Formula  Space group  Case  Theory  Remark  Length of the most stretched La–O bond at 17.5% shear strain [Å]  Length of the most stretched La–O bond at 21% shear strain [Å]  Length of the most stretched La–O bond at 24.5% shear strain [Å]  Length of the most stretched La–O bond at 28% shear strain [Å]  Length of the most stretched La–O bond at 31.5% shear strain [Å]  Length of the most stretched La–O bond at 35% shear strain [Å]
lanthanum oxide (La2O3)  P-3m1  A-type structure, in shear on (10-11) along [-12-10], other stresses relaxed  DFT-r2SCAN  the indices depend on the axes' setting, which may be turned 180° about c from the usual one  3.180  3.292  3.409  3.527  3.648  3.760